gaseous GeF3(NMe3) (name: trifluoro(trimethylamine)germanium) was studied in ωB97M-V//ωB97X-D3(BJ) (remark: not checked against measurements), where its AEA to a weakly bound anionic complex of fragments equals 3.13 eV.